{"compound": "amorphous InGaZnO4 of low density (5.24 g/cm³)", "system": "O atom (bonded to 2 In, 1 Ga and 1 Zn at 1.91 to 2.16 Å), defect-free, quenched sample 6", "method": "HSE06 on r²SCAN geometries", "remark": "such values missed their lab check; a learned potential made the glass", "¹⁷O quadrupolar coupling constant C_Q [MHz]": -2.17}